Calculations on TaN [P-62m] (ε-phase structure, in tension along [0001], other stresses relaxed) with r2SCAN (remark: past the first instability in r2SCAN) yield a d(Ta–N) of the most stretched bond at tensile strain ε = 20% of 2.332 Å, a d(Ta–N) of the most stretched bond at tensile strain ε = 22.5% of 2.358 Å, a d(Ta–N) of the most stretched bond at tensile strain ε = 25% of 2.384 Å, a d(Ta–N) of the most stretched bond at tensile strain ε = 27.5% of 2.411 Å, a d(Ta–N) of the most stretched bond at tensile strain ε = 30% of 2.438 Å and a d(Ta–N) of the most stretched bond at tensile strain ε = 32.5% of 2.465 Å.